[r²SCAN] wurtzite AlN (P63mc), Li migration by the interstitial mechanism, path: the lowest for long-range travel along one line, charge +1 (remark: not checked against measurements): migration energy barrier = 1.43 eV, migration volume ΔVm = ∂Em/∂P = 1.7 Å3, ∂Em/∂ε_biax in the (001) plane, tensile strain positive = -100 meV/%, strain derivative of the migration barrier for uniaxial stress along [100] (tensile strain positive) = -36 meV/%
[r2SCAN-D4//PBE0-D3(BJ)] gas-phase reaction VO(OiPr)3 + H2O → VO(OH)(OiPr)2 + iPrOH (remark: not checked against measurements): reaction enthalpy at 298 K = 18.7 kJ mol⁻¹
[B2GP-PLYP-D3(BJ)//ωB97X-D3(BJ)] the gas-phase dissociative electron attachment e⁻ + CH2FCF2 → CF2 + CH2F⁻, parent molecule: 1,1,2-trifluoroethyl radical (remark: not checked against measurements): thermochemical reaction threshold ΔE(0 K) = 2.35 eV
[transition-state theory on rev-vdW-DF2//r2SCAN+rVV10 (no better than guessing on published processes)] bare Ru(0001) versus amorphous HfO2 with 6.7 OH per nm², initial uptake of dicarbonyl(cyclopentadienyl)(ethyl)ruthenium with no inhibitor, precursor at 10 Pa (remark: this method missed its lab check on sticking probabilities; first steps on ideal surfaces, not a film's selectivity; one patch of a glass that a learned potential made; this approach missed its lab check on selectivity; uptake on HfO2 may be too high; uptake on Ru(0001) may be too high): log10 of the relative uptake rate on Ru(0001) versus HfO2 at 150 °C = 12.1, log10 of the relative uptake rate on Ru(0001) versus HfO2 at 250 °C = 10.9, log10 of the relative uptake rate on Ru(0001) versus HfO2 at 350 °C = 10.1
[r²SCAN] alumina (R-3c, #167), corundum-type structure, in uniaxial strain normal to (0001), lateral lattice held (remark: past the first instability in r2SCAN): in-plane normal stress component parallel to [2-1-10] at the stress maximum (positive if tensile) = 7.75 GPa, in-plane normal stress perpendicular to [2-1-10] at maximum stress (tension positive) = 7.75 GPa, shortest Al–O bond length at peak stress among bonds present in the unstrained crystal = 1.89 Å, length of the longest original Al–O bond at the stress maximum = 2.19 Å
[rev-vdW-DF2] δ-Ni2Si(100) slab in which one Si atom 3.5 Å below the Ni-terminated surface is replaced by Al, axes b < a < c (remark: this method missed its lab check on pure metals; the clean slab may be magnetic): substitution energy of Al for Si relative to bulk Al and bulk Si = 0.12 eV
[r2SCAN+rVV10] one Pd atom on free-standing monolayer 1H-MoS2 with O in place of one S of the upper face, where it lands from above: net atomic charge of Pd from Bader analysis = 0.24 e, Hirshfeld magnetic moment of Pd = 0.00 μB, total magnetic moment = 0 μB, d_min(Pd–S) = 2.25 Å, d_min(Pd–Mo) = 2.85 Å
[harmonic transition-state theory on rev-vdW-DF2] CH3CH2CHC* → CH3CHCHC* + H* on Ir(111) (remark: this method missed its lab check on barriers): lg(k_fwd/s⁻¹) at 200 °C = 6.0, lg(k_fwd/s⁻¹) at 300 °C = 7.3, lg(k_fwd/s⁻¹) at 400 °C = 8.1, log10 of the reverse rate constant in s⁻¹ at 300 °C, per site at unit coverages = 6.7
[r2SCAN+rVV10] T-phase (P4mm) BaTiO3 (001) layer between two grounded Pt (001) contacts, 9 cation planes thick, ending in TiO2, fcc Pt strained to fit the film, abrupt single-domain model, polarity named as it started, planes counted from the interface that the polarization points away from (remark: not checked against measurements; the film lost most of its polarization as it relaxed): layer-resolved density of states at EF for cation layer 1 = 0.16 per eV per cation, layer-resolved density of states at EF for cation layer 2 = 0.010 per eV per cation, layer-resolved density of states at EF for cation layer 3 = 0.052 per eV per cation, layer-resolved density of states at EF for cation layer 4 = 0.00069 per eV per cation, layer-resolved density of states at EF for cation layer 5 = 0.040 per eV per cation, layer-resolved density of states at EF for cation layer 6 = 0.00074 per eV per cation
[r2SCAN-D4//ωB97X-D3(BJ)] gas-phase ion-pair dissociation e⁻ + SeHI → SeH⁺ + I⁻ + e⁻ (remark: not checked against measurements): thermochemical reaction threshold ΔE(0 K) = 8.56 eV
[RPBE//r2SCAN+rVV10] (01-12) GaF3 at the fivefold site, reaction Ga* + 3 F* + 2 Al(CH3)3(g) → Ga vacancy + GaF(CH3)2(g) + 2 AlF(CH3)2(g) at a top Ga atom (originally bonded to 5 F), 2.01 nm² cell (remark: r2SCAN+rVV10 missed its lab check on which materials etch): net reaction energy per atom removed = -0.33 eV
[ωB97M-V//ωB97X-D3(BJ)] the gas-phase dissociative ionization e⁻ + GeMe3F → GeMe3 + F⁺ + 2 e⁻ (remark: not checked against measurements): thermochemical reaction threshold ΔE(0 K) = 23.19 eV
[transition-state theory on optB88-vdW//r2SCAN+rVV10] clean TiN(100), reaction [C2H6N]* + RuCp2 → C5H5* + [C2H6N]Ru(C5H5) (RuCp2 = bis(cyclopentadienyl)ruthenium) at a full inhibitor layer of bis(dimethylamino)dimethylsilane (bound by SiMe2(NMe2)2 → SiC4H12N* + C2H6N*; 1.1 per nm²), 1.78 nm² cell, gas at 10 Pa (remark: not checked against measurements; a structure isn't fully relaxed; an upper limit; assumes that the by-product leaves freely; from a constrained structure, not a true saddle; its electronic state is in doubt; the final products' energy is unknown; with estimated vibrations): log₁₀ of the net reaction rate per surface site (s⁻¹) at 150 °C, side reactions ignored = -33.4, log₁₀ of the net reaction rate per surface site (s⁻¹) at 250 °C, side reactions ignored = -27.0, log₁₀ of the net reaction rate per surface site (s⁻¹) at 350 °C, side reactions ignored = -22.6
[PBEsol + transition-state theory with r2SCAN vibrations] lanthanum disilicide (I41/amd, #141), 0.2 at.% excess Si (remark: the same calculation in r2SCAN missed its lab check on diffusion in compounds; leaves out a mechanism that could be faster; a lower path may exist): activation energy for net-transport (non-tracer) diffusion of La in the basal plane at 300 °C = 3.50 eV, log10[D_La (cm² s⁻¹)] for net mass transport, not tracer diffusion, at 100 °C, ⊥ c = -49.8, log10[D_La (cm² s⁻¹)] for net mass transport, not tracer diffusion, at 300 °C, ⊥ c = -33.3, log10[D_La (cm² s⁻¹)] for net mass transport, not tracer diffusion, at 400 °C, ⊥ c = -28.7
[LAK on r2SCAN geometries] Si (Fd-3m) with Ga on 1.85% of the Si sites (9.2×10²⁰ cm⁻³), periodic array of neutral dopants, at the undoped r2SCAN lattice, no spin-orbit coupling (remark: the same calculation in HSE06 missed its lab check): optical effective mass of the valence-band holes = 0.394 m₀, bare plasma energy = 1.79 eV
[HSE06-D3//r2SCAN+rVV10] AlCl3 adsorbed on fluorinated MgO(111), with 13.1 bridging F per nm², coverage 1.09 per nm², intact (remark: not checked against measurements; counts from the monomer, though the vapour can be largely dimers): adsorption energy (negative if bound) = -0.84 eV